Simulation summary

Task: estimate the r²SCAN+rVV10 result for the (100) surface of CsLiPbSe<sub>2</sub> [C2/m] (7.6 Å film).
Answer: surface energy 0.13 J/m²

Task: estimate the DFT (PBEsol) result for the (110) surface of Ti2WAl [Fm-3m] (6.7 Å film).
Answer: surface energy 2.36 J/m²

Q: What does DFT (r2SCAN) give for the (110) surface of CaPtPdIn [F-43m] (9.4 Å film)?
A: The surface energy is 0.60 J/m².

Q: What does DFT (PBEsol) give for the (001) surface of TaVB<sub>3</sub> [Cmcm] (4.6 Å film)?
A: The surface energy is 3.66 J/m².

Task: estimate the optB88-vdW result for the (010) surface of LaCO [C2/m] (4.0 Å film).
Answer: surface energy 0.98 J/m²

Q: What does r²SCAN+SOC give for the (001) surface of SrMg<sub>2</sub>Rh [Cmcm] (16.0 Å film)?
A: The surface energy is 0.77 J/m².

Task: estimate the DFT-LDA result for the (100) surface of CoPtCu [I4mm] (6.7 Å film) (remark: doubtful: it includes the strain energy of another functional's geometry).
Answer: surface energy 2.52 J/m²

Task: estimate the AM05 result for the (11-20) surface of double perovskite La<sub>2</sub>FeCoO<sub>6</sub> [R-3] (10.9 Å film) (remark: doubtful: it includes the strain energy of another functional's geometry).
Answer: surface energy 1.22 J/m²

Q: What does hybrid DFT (HSE06) give for the (110) surface of TiPt2CuAl2 [P2/m] (7.5 Å film) (remark: doubtful: it includes the strain energy of another functional's geometry)?
A: The surface energy is 1.19 J/m².

Task: estimate the BEEF-vdW result for the (100) surface of Ti6RhCu [I4/mmm] (10.6 Å film) (remark: doubtful: it includes the strain energy of another functional's geometry).
Answer: surface energy 1.93 J/m²

Q: What does r²SCAN+SOC give for the (100) surface of Ti<sub>2</sub>PdSi<sub>2</sub> [P4/mbm] (9.3 Å film) (remark: doubtful: it includes the strain energy of another functional's geometry)?
A: The surface energy is 2.17 J/m².

Q: What does PET-MAD-S 1.6 (machine-learned potential) give for the (110) surface of BaCaAu<sub>2</sub> [Fm-3m] (10.7 Å film)?
A: The surface energy is 0.44 J/m².

Q: What does SG4 give for the (100) surface of Rb<sub>4</sub>GaI<sub>5</sub> [I4] (22.5 Å film) (remark: doubtful: it includes the strain energy of another functional's geometry)?
A: The surface energy is 0.08 J/m².

Task: estimate the SevenNet-l3i5 (machine-learned potential) result for the (001) surface of MoIr2 [I41/amd] (11.5 Å film).
Answer: surface energy 3.11 J/m²

Task: estimate the r²SCAN+SOC result for the (11-20) surface of YScPd<sub>4</sub>Sn<sub>2</sub> [R-3m] (9.3 Å film) (remark: doubtful: it includes the strain energy of another functional's geometry).
Answer: surface energy 1.18 J/m²

Q: What does r²SCAN+D3(BJ)-ATM give for the (010) surface of Rb<sub>4</sub>Hg<sub>2</sub>O [C2/m] (8.5 Å film) (remark: doubtful: the cells may differ in a second way, such as a distortion that only some of them made, so their differences needn't come from the stated change)?
A: The surface energy is 0.22 J/m².

Task: estimate the MACE-MPA-0 (machine-learned potential) result for the (100) surface of Al<sub>2</sub>BiSbO<sub>8</sub> [Cmmm] (9.6 Å film).
Answer: surface energy 1.24 J/m²

Task: estimate the hybrid DFT (HSE06) result for the (010) surface of Hf<sub>2</sub>ZrIn<sub>3</sub> [Cmmm] (13.1 Å film) (remark: doubtful: it includes the strain energy of another functional's geometry).
Answer: surface energy 1.42 J/m²

Task: estimate the DFT (PBEsol) result for the (010) surface of PtSn<sub>2</sub> [P2<sub>1</sub>/c] (13.1 Å film).
Answer: surface energy 0.93 J/m²

Q: What does r²SCAN+SOC give for the (100) surface of YNbSi [I4/mmm] (7.9 Å film) (remark: doubtful: it includes the strain energy of another functional's geometry)?
A: The surface energy is 1.87 J/m².

Q: What does hybrid DFT (HSE06) give for the (110) surface of CoNiAs [F-43m] (5.7 Å film) (remark: doubtful: it includes the strain energy of another functional's geometry)?
A: The surface energy is 1.38 J/m².

Q: What does hybrid DFT (HSE06) give for the (110) surface of chalcopyrite InGaAs<sub>2</sub> (10.4 Å film)?
A: The surface energy is 0.60 J/m².

Q: What does PET-OMat-S (machine-learned potential) give for the (100) surface of BaAu2GaGe [P4/nmm] (9.2 Å film)?
A: The surface energy is 0.60 J/m².

Q: What does hybrid DFT (HSE06) give for the (010) surface of MgCd3S2Te2 [Cm] (6.5 Å film)?
A: The surface energy is 0.34 J/m².